Calculated properties

cubic Ti₃Sn (Pm3̄m, cubic), uniaxially strained by +1.5% along [001], zero transverse strain by SevenNet-l3i5 (machine-learned potential) → energy relative to the unstrained cell 1.560 meV/atom, uniaxial stress, positive in tension 1.828 GPa
orthorhombic In₂Ga₃AlSb₆ (Pmm2, orthorhombic), (100)-plane biaxial strain: -2.4% by PBEsol (remark: doubtful) → energy relative to the unstrained cell 10.05 meV/atom
HfTiW2Mo2 (Imm2), -2% biaxial strain in the (001) plane by SevenNet-l3i5 (machine-learned potential) → energy relative to the unstrained cell 9.085 meV/atom, mean in-plane stress, positive in tension -4.113 GPa
cubic Co₃NiSi₈ (Pm3̄m, cubic), uniaxially strained by +2.4% along [001], zero transverse strain by PET-MAD-S 1.6 (machine-learned potential) → energy relative to the unstrained cell 4.883 meV/atom, uniaxial stress, positive in tension 5.084 GPa
AlSb (F-43m), +2.4% biaxial strain in the (111) plane by PET-OMAD-S (machine-learned potential) → energy relative to the unstrained cell 11.72 meV/atom, mean in-plane stress, positive in tension 2.620 GPa
fluorite-type SrCl₂, strained +0.75% in shear between [110] and [001] by MACE-MPA-0+D3(BJ) (machine-learned potential) → energy relative to the unstrained cell 0.050 meV/atom, shear stress 0.075 GPa
tetragonal CeRhIn₅ (P4/mmm, tetragonal), (001)-plane biaxial strain: -1.2% by MACE-MPA-0 (machine-learned potential) → energy relative to the unstrained cell 2.649 meV/atom, mean in-plane stress, positive in tension -1.505 GPa
tetragonal Ti₂ZrSnO₈ (I4̄, tetragonal), uniaxially strained by -2.4% along [001] by PBEsol → energy relative to the unstrained cell 4.717 meV/atom, uniaxial stress, positive in tension -5.679 GPa